## ReGaI6 (P-1, No. 2)
r2SCAN+rVV10 results
calculated least direct gap: 0.52 eV

## Sr4GeTe2 (I-42d, No. 122)
HSE06 results
calculated least direct gap: 1.61 eV